Calculated properties

| compound | functional | remark | activation energy from the adsorbed reactant [eV] |
|---|---|---|---|
| BN(CH3)2* → N(CH3)2* + B* on Mo(111) | optB88-vdW//rev-vdW-DF2 | the same calculation in rev-vdW-DF2 missed its lab check | 1.09 |
| splitting of surface-bound SiH2N(C(CH3)(NCH3))(CH3) into surface-bound SiHN(C(CH3)(NCH3))(CH3) and one hydrogen adatom on the (10-15) face of ruthenium | rev-vdW-DF2 | this method missed its lab check | 0.17 |